First-principles data

Calculations on Ag2CaSiTe4 (space group I-42m) with DFT (PBEsol) (remark: without LO-TO splitting) yield an ω_max(Γ) of 344 cm^-1.
With DFT (PBEsol), we obtain for Y5SbP4 (space group Immm) (remark: without LO-TO splitting) an ω_max(Γ) of 302 cm^-1.
Calculations on Ba2NiZnAs2 (space group P-6m2) with PET-OMat-S (machine-learned potential) (remark: without LO-TO splitting) yield an ω_max(Γ) of 215 cm^-1.
Calculations on Cd3Zn2Se4Te (space group Cm) with Stillinger-Weber (force field) (remark: without LO-TO splitting) yield an ω_max(Γ) of 306 cm^-1.
Experiment gives unstrained ZrC (Fm-3m) a zone-centre TO phonon of 13 THz, or 434 cm⁻¹ (zone-centre optical mode, TO and LO not distinguished). With r2SCAN meta-GGA, we obtain for rock-salt ZrC (space group Fm-3m) (+3% biaxial strain in the (110) plane, other dimensions held) (remark: without LO-TO splitting) an ω_max(Γ) of 375 cm^-1.
With HISS, we obtain for In3GaN4 (space group P-43m) (remark: without LO-TO splitting) an ω_max(Γ) of 657 cm^-1.
With DFT (PBEsol), we obtain for MgZn3Zr4Rh4 (space group I4mm) (-2.4% uniaxial strain along [001], other dimensions held) (remark: without LO-TO splitting) an ω_max(Γ) of 337 cm^-1.
Calculations on VRuBi (space group F-43m) with DFT (PBEsol) (remark: without LO-TO splitting) yield an ω_max(Γ) of 212 cm^-1.
Calculations on TiSi3O8 (space group Cmmm) with PET-OMAD-S (machine-learned potential) (remark: without LO-TO splitting) yield an ω_max(Γ) of 887 cm^-1.
Calculations on YTlSSe (space group P-6m2) (-1.2% uniaxial strain along [0001]) with r2SCAN meta-GGA (remark: without LO-TO splitting) yield an ω_max(Γ) of 285 cm^-1.
With PET-OMAD-S (machine-learned potential), we obtain for Pb3Be2S5 (space group R-3m) (remark: without LO-TO splitting) an ω_max(Γ) of 393 cm^-1.
Calculations on Zr2Mo3N5 (space group P-6m2) with PET-MAD-S 1.6 (machine-learned potential) (remark: without LO-TO splitting) yield an ω_max(Γ) of 604 cm^-1.